{"formula": "Ti2NiP5", "sg": "Pnma", "case": "(100) surface, P termination above P and TiNi", "xc": "r2SCAN", "azimuthally averaged tensile surface stress [N/m]": 1.7}
{"formula": "8H-ZnS", "case": "(10-10) surface, half a plane of Zn2S2 termination above Zn3S3, from the bulk band edges", "xc": "HSE06", "ionization potential (IP) [eV]": 7.0, "measured": "ZnS (phase not stated): ionisation energy = 7.5 eV"}
{"formula": "rock-salt CaSe", "sg": "Fm-3m", "case": "interstitial H", "xc": "r²SCAN+rVV10 with HSE06 band edges", "E(−/+) - E_VBM [eV]": 1.66, "E_CBM - E(−/+) [eV]": 1.31}
{"formula": "Sr2GeF8", "sg": "C2/m", "case": "(100) surface, Sr termination above 3 F", "xc": "r2SCAN", "surface energy σ [J/m2]": 0.6}
{"formula": "Lu2SiO5", "sg": "P21/c", "case": "(001) surface, ending in O over half a plane of Lu2Si2O2, O, O and O", "xc": "r2SCAN", "occupied surface-state energy referenced to the valence band top [eV]": 1.11, "azimuthally averaged tensile surface stress [N/m]": 1.5}
{"formula": "rock-salt YN", "sg": "Fm-3m", "case": "Hf on Y's site", "xc": "r²SCAN with HSE06 band edges", "remark": "further charges may be stable; Its formation energy is below zero at every Fermi level, so either the crystal takes up this defect in bulk, or a competing phase that would limit it isn't listed", "E(0/+) - E_VBM [eV]": 1.10, "E_CBM - E(0/+) [eV]": 0.00}
{"formula": "Sc2Mn3Ru", "sg": "C2/m", "case": "(110) surface, half a plane of Mn termination above Sc", "xc": "r2SCAN", "E_vac − E_F [eV]": 3.2}
{"formula": "Ba2(BO3)Br", "sg": "P-3m1", "case": "V_B", "xc": "HSE06", "E(+/2+) - E_VBM [eV]": 0.61, "E_CBM - E(+/2+) [eV]": 4.28, "E(−/+) - E_VBM [eV]": 2.31, "E_CBM - E(−/+) [eV]": 2.57, "E(3−/−) - E_VBM [eV]": 3.23, "E_CBM - E(3−/−) [eV]": 1.66}